Simulation summary

Task: estimate the r2SCAN result for ZrIr2In7 (space group No. 139).
Answer: plasma frequency 4.47 eV, rms Fermi velocity 7.61 ×10⁵ m/s, resistivity times mean free path 19.7 ×10⁻¹⁶ Ω m², lowest plasma frequency 3.37 eV, highest plasma frequency 4.93 eV and resistivity times mean free path along best axis 16.4 ×10⁻¹⁶ Ω m²

Task: estimate the r2SCAN result for RhIr4 (space group No. 166).
Answer: states at the Fermi level per eV per atom of its element (Rh 4d) 1.21 and states at the Fermi level per eV per atom of its element (Ir 5d) 0.90

Task: estimate the r2SCAN+rVV10 result for C7H9N3O (space group No. 14).
Answer: energy above hull 178 meV/atom, cohesive energy 4.78 eV/atom and density 1.39 g/cm³

Q: What does r2SCAN+U give for CrVO4 (space group P21)?
A: The elastic constant (C44) is 98.2 GPa, the elastic constant (C55) is 111 GPa, the elastic constant (C66) is 133 GPa, the elastic constant (C15) is 52.3 GPa, the elastic constant (C25) is -18.1 GPa and the elastic constant (C35) is 47.1 GPa.

Q: What does r2SCAN give for Y5RhPt2 (space group Pbam)?
A: The mean Bader charge (Y) is 1.54 e, the mean Bader charge (Rh) is -2.68 e and the mean Bader charge (Pt) is -2.52 e.

Q: What does r2SCAN+rVV10 give for C24H12Br2F8N6O2 (space group No. 2)?
A: The electrons per atom (filled shells, N 2p) is 3.3, the band centre from the valence band top (filled shells, N 2p) is -4.09 eV, the electrons per atom (filled shells, Br 4p) is 4.9, the band centre from the valence band top (filled shells, Br 4p) is -2.66 eV, the electrons per atom (filled shells, F 2p) is 5.2 and the band centre from the valence band top (filled shells, F 2p) is -6.42 eV.

Task: estimate the r2SCAN result for FeAsSe (space group Pmn21).
Answer: states at the Fermi level 0.086 per eV per atom

Q: What does r2SCAN give for ZnAl (space group R-3m)?
A: The resistivity times mean free path along worst axis is 7.64 ×10⁻¹⁶ Ω m².